Computed values

RhLaP (I4₁md, #109) by HSE12s → density of states within about 0.2 eV of the Fermi energy 0.419 states/eV per atom
AgPtCa₆ (Amm2, #38), uniaxially strained by +0.75% along [010] by HSE06 → density of states within about 0.2 eV of the Fermi energy 0.603 states/eV per atom, E_strained − E_unstrained 0.132 meV per atom, σ_uniaxial (tensile > 0) 0.172 GPa
NiCaSi₂ (R3̄m, #166) by optB86b-vdW → density of states within about 0.2 eV of the Fermi energy 0.297 states/eV per atom, Fermi-surface average of vF 6.943 10⁵ m/s
P₂Sb₂S₃ (R3̄m, #166) by LDA → density of states within about 0.2 eV of the Fermi energy 0.259 states/eV per atom
RhRuFeGe (F4̄3m, #216) by WC → density of states within about 0.2 eV of the Fermi energy 0.791 states/eV per atom, Fermi-surface average of vF 2.023 10⁵ m/s, spin polarization around the Fermi energy -73.17 %, maximum site-projected spin moment 3.039 Bohr magnetons
CaAgZnSi2 (I-4m2), +1.5% biaxial strain in the (001) plane by PBEsol → density of states within about 0.2 eV of the Fermi energy 0.216 states/eV per atom, E_strained − E_unstrained 3.562 meV per atom, average of the two in-plane principal stresses (tension taken as positive) 2.119 GPa
Co2N (Pnnm) by LAK → density of states within about 0.2 eV of the Fermi energy 0.752 states/eV per atom
AlW (P4/nmm, #129), same cell size and shape as WSi by r2SCAN-L → density of states within about 0.2 eV of the Fermi energy 0.468 states/eV per atom, Fermi-surface average of vF 4.345 10⁵ m/s
AlTi₂N MAX phase by PBEsol → density of states within about 0.2 eV of the Fermi energy 0.461 states/eV per atom
Ga₃La₂Mg (P4/mmm, #123) by PBEsol → density of states within about 0.2 eV of the Fermi energy 0.657 states/eV per atom, polycrystalline shear modulus in the Voigt-Reuss-Hill approximation 28.94 GPa, E_VRH 74.30 GPa, elastic stiffness coefficient c11 68.82 GPa, elastic stiffness coefficient c12 49.08 GPa, elastic stiffness coefficient c13 44.68 GPa
Sn₇C (Pm, #6), +5.4% shear, axes [001] and [010] by r2SCAN → density of states within about 0.2 eV of the Fermi energy 0.209 states/eV per atom, E_strained − E_unstrained 6.464 meV per atom, shear stress 1.297 GPa
Ti₂HfTe₆ (P3̄1m, #162), (0001) biaxial strain, ε∥ = -3%, ε⊥ = 0 by MS-B86bl → density of states within about 0.2 eV of the Fermi energy 0.431 states/eV per atom
Zr₂CO (P4/mmm, #123) by r2SCAN+SOC → density of states within about 0.2 eV of the Fermi energy 0.356 states/eV per atom
PdTiGeSi (Pmn2₁, #31) by HSE12 → density of states within about 0.2 eV of the Fermi energy 0.312 states/eV per atom
LaSi₃ (Pmmn, #59) by SOGGA → density of states within about 0.2 eV of the Fermi energy 0.468 states/eV per atom
Cu₃S₂ (R32, #155) by HSE06 → density of states within about 0.2 eV of the Fermi energy 0.764 states/eV per atom